First-principles data

Au1 Ga4 Rh5 in P4/mmm was studied in DFT-r2SCAN, where its mean Bader basin volume (Rh) equals 15.9 Å³, its mean Bader basin volume (Au) equals 17.8 Å³ and its mean Bader basin volume (Ga) equals 10.6 Å³. C1 Te3 Ti3 in P2<sub>1</sub>/m was studied in r2SCAN+rVV10, where its nearest neighbours (Ti–C) equals 2.09 Å and its nearest neighbours (Ti–Te) equals 2.66 Å. Within DFT-r2SCAN, Al9 Ba1 Fe2 in P6/mmm is found to have a formation energy of -0.27 eV/atom. Within DFT-r2SCAN, Mg1 Pd7 Si2 in I4/mmm is found to have a mean Bader basin volume (Mg) of 5.5 Å³, a mean Bader basin volume (Pd) of 18.1 Å³ and a mean Bader basin volume (Si) of 10.0 Å³.